Simulation summary

Within rMS-RPBEl, MnCr2V(110) (F-43m) (4.0 Å film) (remark: doubtful) is found to have a magnetic moment of 0.11 μB/atom. An isolated sheet of CrSeI (Pmmn) (2 layers) was studied in HSEsol, where its magnetic moment equals 1.00 μB/atom. Within PBEsol+SOC, Au10VNb (C2/m) (remark: not the ground state; doubtful: the run may have ended in a false, metastable or unconverged electronic or spin state) is found to have a magnetic moment of 0.24 μB/atom. Within SOGGA, Ba2CaFeSe6 (C2/m) is found to have a magnetic moment of 0.38 μB/atom. RuCs2F2I4 (I4/mmm) was studied in r2SCAN0, where its magnetic moment equals 0.22 μB/atom. Within LDA+U, an isolated sheet of CrOCl (Pmmn) (1 layer) is found to have a magnetic moment of 1.00 μB/atom. A (110) thin film of AlRhFeHf (about 9 Å thick, with Tl for the outermost Al) was studied in DFT-PBEsol, where its magnetic moment equals 0.16 μB/atom. Within DFT-PBEsol, NiCo2(001) (I4_1/amd) (15.5 Å film) is found to have a magnetic moment of 1.33 μB/atom. Within DFT-r2SCAN, PdFeZr2(110) (P4/mmm) (6.8 Å film) is found to have a magnetic moment of 0.13 μB/atom. Ni3Ir2(10-11) (R-3m) (9.1 Å film) was studied in DFT (LDA), where its magnetic moment equals 0.26 μB/atom. Within DFT-HSE06, IrFe5(101) (P4/mmm) (8.0 Å film) is found to have a magnetic moment of 2.73 μB/atom. The (110) surface of Hf5Co4Zn (P4/mmm) (6.7 Å film) was studied in HISS, where its magnetic moment equals 0.21 μB/atom.